First-principles data

According to DFT (r2SCAN), a (001)-oriented surface of BaGe$_{2}$O$_{5}$ (space group Cmce) has an E$_{vac}$ − E$_{VBM}$ of 5.03 eV.

At the DFT (r2SCAN) level, a (010)-oriented surface of ZnCu$_{4}$Si$_{2}$S$_{7}$ (space group Cc) shows an E$_{vac}$ − E$_{VBM}$ of 4.74 eV.

At the r2SCAN+rVV10 level, a (01$\bar{1}$1)-oriented surface of Be$_{2}$BaAs$_{2}$ (space group P$\bar{3}$m1) shows an E$_{vac}$ − E$_{VBM}$ of 3.34 eV.

According to DFT (r2SCAN), a (110)-oriented surface of ZnBeC$_{2}$N$_{4}$ (space group I$\bar{4}$2d) has an E$_{vac}$ − E$_{VBM}$ of 6.31 eV.

According to DFT (r2SCAN), a (010)-oriented surface of ScNdSrGeO$_{6}$ (space group Pc) (remark: 4f levels left out) has an E$_{vac}$ − E$_{VBM}$ of 6.35 eV.

At the DFT (r2SCAN) level, a (110)-oriented surface of BiBaCsTeO$_{6}$ (space group F$\bar{4}$3m) shows an E$_{vac}$ − E$_{VBM}$ of 5.41 eV.

According to DFT (r2SCAN), a (131)-oriented surface of Sc$_{2}$GdK$_{3}$O$_{6}$ (space group C2/m) has an E$_{vac}$ − E$_{VBM}$ of 3.85 eV.

At the DFT (r2SCAN) level, a (201)-oriented surface of ordered In$_{2}$Se$_{2.5}$S$_{0.5}$ (space group C2/m) shows an E$_{vac}$ − E$_{VBM}$ of 6.08 eV.

According to r2SCAN+U+rVV10, a (0001)-oriented surface of SnCu$_{3}$K$_{2}$O$_{6}$ (space group P$\bar{3}$m1) has an E$_{vac}$ − E$_{VBM}$ of 1.42 eV.

According to r2SCAN+rVV10, a (010)-oriented surface of VO$_{2}$F (space group P2$_{1}$2$_{1}$2$_{1}$) has an E$_{vac}$ − E$_{VBM}$ of 8.83 eV.

At the DFT (r2SCAN) level, the (11-20) surface of Ba4PtO6 (space group R-3c) shows an E$_{vac}$ − E$_{VBM}$ of 2.68 eV.

At the r2SCAN+rVV10 level, a (10$\bar{1}$0)-oriented surface of wurtzite BeS shows an E$_{vac}$ − E$_{VBM}$ of 6.62 eV.

According to r2SCAN+rVV10, the (112) surface of CuAu-I ordered InGaAs2 (space group P-4m2) has an E$_{vac}$ − E$_{VBM}$ of 5.13 eV.

According to r2SCAN+rVV10, a (110)-oriented surface of LiCl·H$_{2}$O (space group Cmcm) has an E$_{vac}$ − E$_{VBM}$ of 7.78 eV.

According to DFT (r2SCAN), a (001)-oriented surface of Ge$_{2}$Si (space group Imma) has an E$_{vac}$ − E$_{VBM}$ of 4.86 eV.

At the DFT (r2SCAN) level, the (3-2-12) surface of NaSr6O6F (space group R-3) shows an E$_{vac}$ − E$_{VBM}$ of 3.71 eV.